Calculated properties

We ran r2SCAN+rVV10 on Sn3TeSe3 in P21/m and found that its shear modulus is 13.8 GPa, its Young's modulus is 36.2 GPa, its Poisson ratio (ν) is 0.31, its density is 5.80 g cm⁻³, its bulk modulus B is 29.6 GPa and its universal anisotropy is 1.4.
We ran r²SCAN on Ni₁₅Mn₄Zr in P4/mmm, #123 and found that its spontaneous magnetization is 1.12 T and its spin polarisation P(E_F) is -38 %.
When Pa₂O₅H₂ in Cmmm, #65 is calculated with r²SCAN, the DOS effective mass m_d* of the conduction band is 9.0 mₑ, the electron effective density of states (Nc) at 300 K is 6.7e+20 per cm³, the energy offset of the second conduction band from the first is 0.00 eV, the effective mass of a hole (m*_h) is 0.78 mₑ, the m*_DOS,h is 0.98 mₑ and the valence-band effective DOS at 300 K is 2.5e+19 per cm³.
We ran r²SCAN on CuCo₃LaC in P6/mmm, #191 and found that its computed band gap is 0.0 eV.
We ran r²SCAN on Ca₃SiH₂ in Cmcm, #63 and found that its 3p-projected electron count per Si site in the occupied bands is 4.4, its VBM-referenced center of mass of the occupied Si 3p partial DOS is -0.82 eV, its 1s-projected electron count per H site in the occupied bands is 1.7 and its VBM-referenced center of mass of the occupied H 1s partial DOS is -3.89 eV.
When ScP₅ in P2₁/m, #11 is calculated with r²SCAN, the 3d-projected electron count per Sc site in the occupied bands is 1.7, the VBM-referenced center of mass of the occupied Sc 3d partial DOS is -1.93 eV, the 3p-projected electron count per P site in the occupied bands is 3.5 and the VBM-referenced center of mass of the occupied P 3p partial DOS is -3.79 eV.
We ran r²SCAN on Ba2ZnF6 in P21/c and found that its nearest-neighbour bond length d(Zn–F) is 2.00 Å and its nearest-neighbour bond length d(Ba–F) is 2.63 Å.
When Al₂AuBa₂ in C2/c, #15 is calculated with r²SCAN, the CIELAB lightness L* is 76, the CIELAB a* (+ red, − green) is -1, the yellowness (b*) is 2 and the chroma C* is 2.
When CsBe2ScF8 in R-3 is calculated with r2SCAN + SOC, the spin splitting of the valence band is 0.00 meV, the valence-band linear Rashba/Dresselhaus spin-splitting coefficient is 0.00 eV Å, the energy separation of the spin-split conduction bands is 0.00 meV and the conduction-band spin-splitting coefficient α is 0.00 eV Å.
We ran r2SCAN+U on V₂Li₄OF₇ in Cm, #8 and found that its O quadrupolar coupling magnitude is 2.07 MHz and its highest pure quadrupole resonance frequency of oxygen is 0.556 MHz.
We ran r²SCAN on AuRhMg₄La₂ in Amm2, #38 and found that its main component V_zz of the EFG tensor at Rh is 15.8 ×10²¹ V/m² and its asymmetry parameter η of the Rh EFG tensor is 0.49.
When AuPt₂PdBa₆ in R3, #146 is calculated with r²SCAN, the resistivity–mean free path product along the worst axis is 41.7 ×10⁻¹⁶ Ω m².
When MgPb₂Cs₃F₉ in P3̄m1, #164 is calculated with r²SCAN, the volume is 19 A^3/atom.
We ran r2SCAN+U+rVV10 on MoO(PO4) in P4/n and found that its mean atoms-in-molecules (AIM) basin volume for Mo is 9.9 Å3, its mean atoms-in-molecules (AIM) basin volume for P is 2.7 Å3 and its mean atoms-in-molecules (AIM) basin volume for O is 13.4 Å3.
When Zn₃AuPtRhZr₃ in P6̄, #174 is calculated with r²SCAN, the ε_2 at 0.5 eV excluding the intraband (Drude) term is 111, the ε_2 at 0.75 eV excluding the intraband (Drude) term is 40, the ε_2 at 1 eV excluding the intraband (Drude) term is 26, the ε_2 at 1.25 eV excluding the intraband (Drude) term is 20, the ε_2 at 1.5 eV excluding the intraband (Drude) term is 20 and the ε_2 at 2 eV excluding the intraband (Drude) term is 28.
When VO₂ in I4/m, #87 is calculated with r2SCAN+U, the depth of the opposite-spin VBM below the overall VBM is 1.55 eV and the CBM offset between the two spin channels is 0.82 eV.
We ran HSE on Rb₂Ge₂Se₅ in C2/c, #15 and found that its computed minimum direct band gap is 2.57 eV and its computed electronic band gap E_g with SOC included is 2.55 eV.
When SnRhBa in C2/m, #12 is calculated with r²SCAN, the CIELAB lightness L* is 75, the CIELAB a* (+ red, − green) is 1, the yellowness (b*) is 7 and the chroma C* is 7.
We ran r²SCAN on Zn₂Pd₈Hf in C2/m, #12 and found that its avg. Bader charge (Hf) is 1.88 e, its avg. Bader charge (Pd) is -0.36 e and its avg. Bader charge (Zn) is 0.51 e.
We ran r²SCAN on GaZnCu₂S₄ in I4̄2m, #121 and found that its Zn quadrupolar coupling magnitude is 1.81 MHz, its highest pure quadrupole resonance frequency of zinc is 0.544 MHz, its main component V_zz of the EFG tensor at Ga is -0.32 ×10²¹ V/m², its asymmetry parameter η of the Ga EFG tensor is 0.00, its Ga quadrupolar coupling magnitude is 1.31 MHz and its highest pure quadrupole resonance frequency of gallium is 0.654 MHz.
When PtPd₄Ba₇ in Cm, #8 is calculated with r²SCAN, the resistivity–mean free path product along the worst axis is 51.2 ×10⁻¹⁶ Ω m².
When Pd₆Ca₂As in R3̄m, #166 is calculated with r²SCAN, the mean atoms-in-molecules (AIM) basin volume for Ca is 12.9 Å3, the mean atoms-in-molecules (AIM) basin volume for Pd is 20.0 Å3 and the mean atoms-in-molecules (AIM) basin volume for As is 16.2 Å3.
We ran r²SCAN on RbSb₂C₂O₄F₅ in P2₁2₁2₁, #19 and found that its main component V_zz of the EFG tensor at Rb is -1.39 ×10²¹ V/m², its asymmetry parameter η of the Rb EFG tensor is 0.93, its Rb quadrupolar coupling magnitude is 4.47 MHz and its highest pure quadrupole resonance frequency of rubidium is 2.54 MHz.
When CdCuBr₄ in P2₁/c, #14 is calculated with r2SCAN+rVV10, the hull distance is 29 meV per atom, the E_coh per atom is 2.60 eV atom⁻¹ and the density is 5.18 g cm⁻³.
When AlIr₄Ti₃ in Pmma, #51 is calculated with r²SCAN, the ε_2 at 3 eV excluding the intraband (Drude) term is 24 and the ε_2 at 5 eV excluding the intraband (Drude) term is 14.
Measurements on MnCO3 (calcite, R-3c) find an ordered moment of 5 μB (for Mn). When MnCO₃ in P2/c, #13 is calculated with HSE, the maximum absolute local magnetic moment on Mn (atomic-sphere integration) is 4.29 μB.
We ran r²SCAN on PaHg in P-6m2 and found that its minimum Hg–Hg interatomic distance is 3.17 Å and its minimum Pa–Pa interatomic distance is 3.17 Å.
As measured, ZnTe (F-43m) has a bulk modulus of 51 GPa (cubic ZnS type, mean cation polyhedral modulus, equals crystal's by symmetry). When zinc-blende ZnTe is calculated with r2SCAN+rVV10, the incompressibility is 52 GPa.
When ZnCeSi in P6̄m2, #187 is calculated with r²SCAN, the avg. Bader charge (Ce) is 1.46 e, the avg. Bader charge (Zn) is -0.47 e and the avg. Bader charge (Si) is -0.99 e.
We ran r²SCAN on LaBiO2Te in I4mm and found that its shear modulus is 17.3 GPa, its Young's modulus is 48.0 GPa, its Poisson ratio (ν) is 0.39, its density is 7.90 g cm⁻³, its bulk modulus B is 69.7 GPa and its universal anisotropy is 22.
When Ga₅Ag₂ in R3̄m, #166 is calculated with r²SCAN, the ε_1 at 633 nm is -38 and the imaginary part of the dielectric constant at a wavelength of 633 nm is 24.
When FeKS₂ in C2/c, #15 is calculated with r²SCAN, the main component V_zz of the EFG tensor at K is 0.70 ×10²¹ V/m², the asymmetry parameter η of the K EFG tensor is 0.27, the K quadrupolar coupling magnitude is 1.03 MHz, the highest pure quadrupole resonance frequency of potassium is 0.520 MHz, the main component V_zz of the EFG tensor at Fe is -2.17 ×10²¹ V/m² and the asymmetry parameter η of the Fe EFG tensor is 0.46.